Simulation summary

crystal & case & functional & remark & result \\
\hline
am-InGaZnO$_4$ & O atom (bonded to 3 In; 3.08 Å from the defect) at an O vacancy (charge 0; the missing O was bonded to 2 Ga and 1 Zn; nearest metals Ga at 1.4 Å, Ga at 1.5 Å, Zn at 2.8 Å, In at 2.9 Å and In at 3.4 Å) & LAK on r²SCAN geometries & such values missed their lab check; a learned potential made the glass; includes a lasting rearrangement of the glass & C_Q (e²qQ/h) of ¹⁷O 5.33 MHz \\
amorphous In-Ga-Zn oxide (In:Ga:Zn = 1:1:4) & O atom (bonded to 1 Ga and 2 Zn; 3.27 Å from the defect) at an O vacancy holding one H (charge -1; as H on metal; the missing O was bonded to 4 Zn; nearest metals Zn at 1.9 Å, Zn at 2.1 Å, Zn at 2.1 Å, Zn at 2.8 Å and Zn at 3.0 Å) & r2SCAN & such values missed their lab check; a learned potential made the glass; it may ionize in a larger cell; metals trap two of the electrons, and in HSE06 such forms are almost never as stable as charge +1 & C_Q (e²qQ/h) of ¹⁷O -4.09 MHz; EFG asymmetry parameter η 0.71 \\
am-In$_2$O$_3$ & O atom (bonded to 3 In; to 4 In without the defect; 1.82 Å from the defect) at interstitial H (charge -1; as a hydroxyl; nearest metals In at 2.6 Å, In at 2.7 Å, In at 2.8 Å, In at 2.9 Å and In at 3.0 Å) & HSE06 on r²SCAN geometries & such values missed their lab check; a learned potential made the glass; metals trap two of the electrons, and in HSE06 such forms are almost never as stable as charge +1; includes a lasting rearrangement of the glass & C_Q (e²qQ/h) of ¹⁷O -2.76 MHz \\
non-crystalline In–Ga–Zn oxide with [In]:[Ga]:[Zn] = 1:2:1 & O atom (bonded to 2 Ga and 2 Zn; 2.99 Å from the defect) at interstitial H (charge -1; as a hydroxyl; nearest metals Ga at 2.5 Å, Ga at 2.6 Å, Ga at 2.9 Å, Ga at 3.0 Å and Zn at 3.2 Å) & HSE06 on r²SCAN geometries & such values missed their lab check; a learned potential made the glass; metals trap two of the electrons, and in HSE06 such forms are almost never as stable as charge +1 & C_Q (e²qQ/h) of ¹⁷O 3.20 MHz \\